First-principles data

[DFT (r2SCAN)] molybdenum manganese silicide (Mo5Mn6Si8) (space group Pnma): G-modulus = 112 GPa, Young modulus = 276 GPa
[DFT (r2SCAN)] Mn3Pd intermetallic (space group Pmmn): G-modulus = 60 GPa, Young modulus = 150 GPa
[DFT (r2SCAN)] lutetium gold telluride (LuAuTe2) (space group R-3m): G-modulus = 8 GPa, Young modulus = 22 GPa
[DFT (r2SCAN)] orthorhombic perovskite BaPbO3: G-modulus = 41 GPa, Young modulus = 109 GPa
[DFT (r2SCAN)] WBe2 intermetallic (space group P6/mmm): G-modulus = 184.8 GPa, Young modulus = 432 GPa
[r2SCAN+U] NaCa5Ni4O12 (space group C2): G-modulus = 72 GPa, Young modulus = 182 GPa
[DFT (r2SCAN)] calcium ruthenium technetium oxide (Ca2RuTcO6) (space group P2_1/c): G-modulus = 86 GPa, Young modulus = 225 GPa
[DFT (r2SCAN)] Sr2Zr2N2S3 (space group C2/m): G-modulus = 46 GPa, Young modulus = 115 GPa
[DFT (r2SCAN)] YMn3Au2 intermetallic (space group P6/mmm): G-modulus = 48 GPa, Young modulus = 123 GPa
[DFT (r2SCAN)] zirconium niobium germanide (Zr3Nb2Ge3) (space group P6_3/mcm): G-modulus = 73 GPa, Young modulus = 188 GPa
[DFT (r2SCAN)] RbSrBr3 (space group Cmcm): G-modulus = 8 GPa, Young modulus = 20 GPa
[DFT (r2SCAN)] Co3B7O13Br (space group Cc): G-modulus = 98 GPa, Young modulus = 241 GPa
[r2SCAN+rVV10] delafossite LaCuO2 (space group R-3m): G-modulus = 26 GPa, Young modulus = 72 GPa
[DFT (r2SCAN)] holmium rhodium boride (HoRh3B2) (space group P6/mmm): G-modulus = 115 GPa, Young modulus = 295 GPa
[DFT (r2SCAN)] Nb3MoMn8Sn4 intermetallic (space group Pm-3m): G-modulus = 45 GPa, Young modulus = 120 GPa
[DFT (r2SCAN)] sodium iron nitride (NaFe4N4) (space group P1): G-modulus = 35 GPa, Young modulus = 94 GPa
[DFT (r2SCAN)] gamma′-TaCo3: G-modulus = 91 GPa, Young modulus = 243 GPa
[r2SCAN+rVV10] SrMo6Se6 (space group P-6): G-modulus = 30 GPa, Young modulus = 75 GPa
[r2SCAN+rVV10] barium phosphide (BaP) (space group P-62m): G-modulus = 19 GPa, Young modulus = 49 GPa
[DFT (r2SCAN)] ZnTi4N3 (space group P63/mmc): G-modulus = 124.9 GPa, Young modulus = 310 GPa
[DFT (r2SCAN)] bismuth vanadium oxide (BiVO4) (space group C2/c): G-modulus = 34 GPa, Young modulus = 89 GPa
[DFT (r2SCAN)] magnesium aluminum oxide (MgAl2O4) (space group I-42d): G-modulus = 58 GPa, Young modulus = 153 GPa [experimental value: MgAl2O4 (spinel, Fd-3m): shear modulus = 107.2 GPa (single crystal, 298 K, Hill average from single-crystal elastic constants, ultrasonic pulse), Young's modulus = 238 GPa (ceramic, 298 K)]
[r2SCAN+rVV10] KBi2 intermetallic (space group C2/m): G-modulus = 10 GPa, Young modulus = 25 GPa
[DFT (r2SCAN)] PtSiS (space group Pca2_1): G-modulus = 91 GPa, Young modulus = 228 GPa
[r2SCAN+D4] VSe2 (space group Pa-3): G-modulus = 55 GPa, Young modulus = 133 GPa
[DFT (r2SCAN)] YbSiN2 (space group P2_1/c): G-modulus = 38 GPa, Young modulus = 103 GPa
[DFT (r2SCAN)] niobium vanadium chromium arsenide (Nb2VCrAs4) (space group P2/m): G-modulus = 78 GPa, Young modulus = 192 GPa
[r2SCAN+rVV10] niobium sulfide (Nb3S4) (space group P6_3mc): G-modulus = 75 GPa, Young modulus = 182 GPa
[DFT (r2SCAN)] La3RuPb intermetallic (space group Pnma): G-modulus = 17 GPa, Young modulus = 46 GPa
[DFT (r2SCAN)] CoNi6Ga intermetallic (space group P4/mmm): G-modulus = 100 GPa, Young modulus = 259 GPa
[r2SCAN+rVV10] Sr3(AsO4)2 (space group R-3m): G-modulus = 48 GPa, Young modulus = 124 GPa
[DFT (r2SCAN)] Sc4Mo2C3O3 (space group P-3m1): G-modulus = 137 GPa, Young modulus = 341 GPa